Simulation summary

Q: What does r2SCAN with half a core hole give for an O atom (neighbours Ga at 1.82 Å (which has 4 O), Ga at 1.87 Å (5 O), Zn at 1.94 Å (4 O)) in amorphous oxide with a metal composition of In:Ga:Zn = 1:4:1 (quenched sample no. 6, free of defects, convolved with a 1 eV broadening function, energies calibrated on the observed peak of ZnO) (remark: such values missed their lab check; a learned potential made the glass)?
A: The O K-edge absorption onset at a cross section of 0.25 Mb is 532.42 eV, the centre of gravity of the oxygen K-edge X-ray absorption spectrum over 528–548 eV is 539.24 eV, the E_peak (O K-edge XAS, peak 1 of 3) is 536.8 eV, the O K-edge XAS peak position (peak 2 of 3) is 538.8 eV and the oxygen K-edge NEXAFS peak position (3rd peak out of 3) is 541.5 eV.